Calculated properties

r2SCAN+rVV10 with HSE06 band edges gives monoclinic zirconia(110) contacted by platinum diselenide (0001) (remark: this method failed a lab check: a barrier's change between two metals on one substrate) an electron barrier of 3.33 eV and a hole barrier of 1.88 eV. r2SCAN+rVV10 with HSE06 band edges gives zinc thioaluminate (110) contacted by niobium triselenide (001) (remark: this method failed a lab check: a barrier's change between two metals on one substrate) an electron barrier of 0.81 eV and a hole barrier of 2.60 eV. r2SCAN with HSE06 band edges predicts that Au5Sn in contact with gallium nitride (10-10) (remark: this method failed its lab check) has an electron barrier of 1.05 eV and a hole barrier of 2.11 eV. r2SCAN+rVV10 with HSE06 band edges gives CaTa4O11(11-20) contacted by SrHg(110) (remark: this method failed a lab check: a barrier's change between two metals on one substrate) an electron barrier of 0.93 eV and a hole barrier of 4.02 eV. r2SCAN+rVV10 with HSE06 band edges gives P42/mnm MoO2(001) on Fm-3m SrF2(111) (remark: this method failed a lab check: a barrier's change between two metals on one substrate) an electron barrier of 2.85 eV and a hole barrier of 6.22 eV. r2SCAN with hybrid band edges predicts that praseodymium scandate on gallium nitride (remark: a learned potential made the glass; this method failed a lab check: barrier for electrons; 4f levels left out) has an electron barrier of 1.521 eV. r2SCAN+rVV10 with HSE06 band edges gives CuScS2(11-20) contacted by LiGa(110) (remark: this method failed a lab check: a barrier's change between two metals on one substrate) an electron barrier of 0.44 eV and a hole barrier of 1.41 eV. r2SCAN+rVV10 with HSE06 band edges gives zirconium diselenide monolayer in contact with bismuth(01-12) (remark: this method failed a lab check: a barrier's change between two contacts, against spectra) an electron barrier of 0.228 eV and a hole barrier of 0.814 eV. r2SCAN with HSE06 band edges predicts that copper disulfide in contact with aluminum nitride (000-1) (remark: this method failed its lab check) has an electron barrier of 3.44 eV and a hole barrier of 2.17 eV. r2SCAN with hybrid band edges predicts that amorphous Sc2O3 on monolayer WSe2 (remark: a learned potential made the glass; this method failed its lab check) has an electron barrier of 1.898 eV and a hole barrier of 2.117 eV. r2SCAN with HSE06 band edges gives NbCr2 in contact with 4H-SiC(000-1) (remark: this method failed its lab check) an electron barrier of 1.34 eV and a hole barrier of 1.80 eV. r2SCAN with HSE06 band edges predicts that YGa on c-BN(001) (remark: this method failed its lab check) has an electron barrier of 2.84 eV and a hole barrier of 2.94 eV.